Computed values

When a sheet of VSnS4 is calculated with DFT-PBE, the mean distance to the nearest neighbour is 2.425 Å, the height between the outermost atoms is 2.873 Å, the lattice constant a is 3.470 Å, the lattice constant b is 6.292 Å and the mean distance from the V site to its 6 nearest neighbours is 2.403 Å.
We ran DFT-r2SCAN on Ba3Sn2O7 (Fmmm) (on the lattice of Sr3Sn2O7) and found that its mean distance to the nearest neighbour is 2.161 Å and its mean distance from the Ba site to its first shell of neighbours is 2.784 Å.